Computed values

Crystal; Space group; Case; Functional; Longest center-to-vertex distance in the V coordination polyhedron [Å]; out-of-plane strain normal to (010) [%]
TiVO4; Cm; -1.2% biaxial strain in the (010) plane; PBE; 2.091; 0.937